Simulation summary

| Formula | Symmetry | Functional | Volume [Å³/atom] |
|---|---|---|---|
| cubic GaNb₄Se₄S₄ | F4̄3m, No. 216 | DFT-r2SCAN | 20.3 |